Computed values

Co$_3$Ni$_2$ (#166), (0001)-oriented surface, d$_{slab}$ = 10.0 Å; N12; work function 4.56 eV
Y6Au5Sn (Cmmm), (010) surface, 22.8 Å film; vdW-DF2; work function 3.78 eV
Mo$_4$Ti (#166), (0001)-oriented surface, d$_{slab}$ = 13.6 Å; DFT-LDA; work function 3.85 eV
Ir$_2$Si (#62), (0 1 0)-oriented surface, d$_{slab}$ = 8.0 Å; r2SCAN meta-GGA; work function 5.09 eV
ScSnZn (#62), (0 1 0)-oriented surface, d$_{slab}$ = 4.3 Å; DFT (PBEsol); work function 4.29 eV
L12 Fe3Ni (Pm-3m), (111) surface, 8.0 Å film; DFT (PBEsol); work function 5.10 eV
CaGe$_2$ (calcium digermanide), (11-20)-cut slab, thickness ~10 Å, Ba replacing the outermost Ca atoms; r2SCAN meta-GGA; work function 2.45 eV
ZrSnSe4 (Imm2), sheet, 2 layers; DFT-LDA (remark: doubtful); work function 5.46 eV